compound, symmetry, theory, result
RhInSb, F-43m, DFT (r2SCAN), interband ε2 (0.5 eV) 17; interband ε2 (0.75 eV) 19; interband ε2 (1 eV) 18; interband ε2 (1.25 eV) 16; interband ε2 (1.5 eV) 14; interband ε2 (2 eV) 17
Ta2Ru5CuB2, No. 127, DFT (r2SCAN), interband ε2 (0.5 eV) 38; interband ε2 (0.75 eV) 33; interband ε2 (1 eV) 31; interband ε2 (1.25 eV) 22; interband ε2 (1.5 eV) 30; interband ε2 (2 eV) 26
CaPdSb2, Cmcm, r2SCAN+rVV10, interband ε2 (0.5 eV) 61; interband ε2 (0.75 eV) 25; interband ε2 (1 eV) 16; interband ε2 (1.25 eV) 15; interband ε2 (1.5 eV) 12; interband ε2 (2 eV) 11
Ca3Mg2Al4, No. 12, DFT (r2SCAN), interband ε2 (0.5 eV) 23; interband ε2 (0.75 eV) 20; interband ε2 (1 eV) 25; interband ε2 (1.25 eV) 45; interband ε2 (1.5 eV) 43; interband ε2 (2 eV) 20
BaAgO2, No. 123, DFT (r2SCAN), interband ε2 (3 eV) 1.6; interband ε2 (5 eV) 1.9
Sc4Sb2AsSe, No. 10, DFT (r2SCAN), interband ε2 (0.5 eV) 4.2; interband ε2 (0.75 eV) 6.6; interband ε2 (1 eV) 9.0; interband ε2 (1.25 eV) 10; interband ε2 (1.5 eV) 11; interband ε2 (2 eV) 10
Sc4NiRu2Zn, No. 166, DFT (r2SCAN), interband ε2 (3 eV) 14; interband ε2 (5 eV) 9.7
LaScPd2Si2, No. 164, DFT (r2SCAN), interband ε2 (0.5 eV) 22; interband ε2 (0.75 eV) 24; interband ε2 (1 eV) 19; interband ε2 (1.25 eV) 14; interband ε2 (1.5 eV) 11; interband ε2 (2 eV) 12
NiGa2, No. 139, DFT (r2SCAN), interband ε2 (0.5 eV) 43; interband ε2 (0.75 eV) 29; interband ε2 (1 eV) 12; interband ε2 (1.25 eV) 13; interband ε2 (1.5 eV) 15; interband ε2 (2 eV) 17
CoNiCu, No. 129, DFT (r2SCAN), interband ε2 (0.5 eV) 62; interband ε2 (0.75 eV) 57; interband ε2 (1 eV) 40; interband ε2 (1.25 eV) 34; interband ε2 (1.5 eV) 28; interband ε2 (2 eV) 20
PuRh2Au, No. 123, DFT (r2SCAN), interband ε2 (3 eV) 24; interband ε2 (5 eV) 12
In3Se, R-3m, r2SCAN+rVV10, interband ε2 (0.5 eV) 36; interband ε2 (0.75 eV) 29; interband ε2 (1 eV) 34; interband ε2 (1.25 eV) 33; interband ε2 (1.5 eV) 32; interband ε2 (2 eV) 25
Pd6SiAs2, No. 189, DFT (r2SCAN), interband ε2 (3 eV) 13; interband ε2 (5 eV) 7.2
Y2ScHf3N6, No. 12, DFT (r2SCAN), interband ε2 (3 eV) 0.77; interband ε2 (5 eV) 4.3
Mg3TiTa3N8, No. 166, DFT (r2SCAN), interband ε2 (3 eV) 11; interband ε2 (5 eV) 4.3
CaPd2Al2, No. 129, DFT (r2SCAN), interband ε2 (3 eV) 3.9; interband ε2 (5 eV) 5.2
Ta2WMo8, No. 12, DFT (r2SCAN), interband ε2 (3 eV) 23; interband ε2 (5 eV) 21
TiCoIrGe, No. 119, DFT (r2SCAN), interband ε2 (3 eV) 26; interband ε2 (5 eV) 9.4
MnPt6In, No. 225, DFT (r2SCAN), interband ε2 (3 eV) 14; interband ε2 (5 eV) 5.1
Tb5Mg24, No. 217, DFT (r2SCAN), interband ε2 (0.5 eV) 125; interband ε2 (0.75 eV) 77; interband ε2 (1 eV) 42; interband ε2 (1.25 eV) 34; interband ε2 (1.5 eV) 30; interband ε2 (2 eV) 16
Sc6Ge2Te3Se, No. 12, DFT (r2SCAN), interband ε2 (3 eV) 10; interband ε2 (5 eV) 7.6
ScTiN2, No. 123, DFT (r2SCAN), interband ε2 (3 eV) 4.1; interband ε2 (5 eV) 8.6
Zr6ZnO, P-1, DFT (r2SCAN), interband ε2 (3 eV) 15; interband ε2 (5 eV) 7.6
Ca2Rh3Ga5, Ibam, DFT (r2SCAN), interband ε2 (3 eV) 10; interband ε2 (5 eV) 6.7